DFT results

At the GGA-PBEsol level, the band of the symmetric C-H stretch of CH2 bonded to C and N (2 modes per cell) at the reacting site after the step O-H* + SiMe3(NEt2) → O-SiMe2(NEt2)* + CH4 on amorphous SiO2 surface with 4.1 OH groups per nm² (1.5 nm² per periodic cell) (remark: one small patch, and a learned potential made the glass; the product may have lower forms) shows an average length of the bonds undergoing the stretching vibration of 1.108 Å.